clean Ge(001)-2x1, reaction Si2Cl6(g) → Si2Cl5* + Cl* (dissociative adsorption; the two halves go to facing atoms of two dimer rows) at whichever two nearby dimer atoms give the lowest path (bare Ge and bare Ge), A = 2.56 nm² per surface cell | transition-state theory on rev-vdW-DF2//r2SCAN+rVV10 (remark: r2SCAN+rVV10 missed its lab check on barriers) | log10 of the rate of crossing the barrier in s⁻¹ (from the gas at 1 Torr, per free site, 300 °C): 2.7 | log10 of the rate of crossing the barrier in s⁻¹ (from the gas at 1 Torr, per free site, 400 °C): 2.3 | log10 of the rate of crossing the barrier in s⁻¹ (from the gas at 1 Torr, per free site, 500 °C): 2.1 | log10 of the rate constant of crossing the barrier in s⁻¹ (from the start of the path, 300 °C): 11.1 | log10 of the rate constant of crossing the barrier in s⁻¹ (from the start of the path, 400 °C): 11.3 | log10 of the rate constant of crossing the barrier in s⁻¹ (from the start of the path, 500 °C): 11.4